First-principles data

Calculations on interstitial Pt diffusion in Pd$_2$Si [P-62m] with DFT (r2SCAN) (remark: not checked against measurements) yield a ΔE (true interstitial − most stable form, on a host atom's site) of 0.09 eV.
Calculations on interstitial Ga diffusion in Ni$_2$Si [Pnma] (lattice parameters b < a < c) with DFT (r2SCAN) (remark: not checked against measurements) yield a ΔE (true interstitial − most stable form, on a host atom's site) of 0.99 eV.